DFT results

- Nb₂AlC MAX phase (P6₃/mmc, hexagonal): r2SCAN meta-GGA magnetic moment 0.00 μB per atom
- ordered CuGa₀.₅Al₀.₅S₂ (I4̄, tetragonal): r2SCAN meta-GGA magnetic moment 0.00 μB per atom
- ordered Ba₃Sb₀.₅P₁.₅ (I4̄2d, tetragonal): r2SCAN meta-GGA magnetic moment 0.00 μB per atom
- NaCa₄B₃N₆ (Im3̄m, cubic): r2SCAN meta-GGA magnetic moment 0.00 μB per atom
- ZrGeO₄ (I4₁/a, tetragonal): PBE0 magnetic moment 0.00 μB per atom
- Sc₃FeC₄ (Immm, orthorhombic): r2SCAN meta-GGA magnetic moment 0.06 μB per atom
- La₂MgNi₁₆ (R3m, rhombohedral): r2SCAN meta-GGA magnetic moment 0.37 μB per atom
- Hf₅N₂ (C2/c, monoclinic): r2SCAN meta-GGA magnetic moment 0.00 μB per atom
- Ni2HfGa (Fm-3m): r2SCAN meta-GGA magnetic moment 0.00 μB per atom
- Ti₂CN (R3̄m, rhombohedral): r2SCAN meta-GGA magnetic moment 0.00 μB per atom
- HfFeAl (Amm2): r2SCAN meta-GGA (remark: the magnetic order is undecided) magnetic moment 0.00 μB per atom
- V₃GaC (Pnma, orthorhombic): r2SCAN meta-GGA magnetic moment 0.00 μB per atom
- HfZn₅ (F4̄3m, cubic): r2SCAN meta-GGA magnetic moment 0.00 μB per atom
- RbFe₂Te₃ (Cmcm, orthorhombic): r2SCAN meta-GGA magnetic moment 0.00 μB per atom
- Sr₃WO₆ (P2₁/c, monoclinic): r2SCAN meta-GGA magnetic moment 0.00 μB per atom
- MnNi₃Ge₂ (P2₁/m, monoclinic): r2SCAN meta-GGA magnetic moment 0.00 μB per atom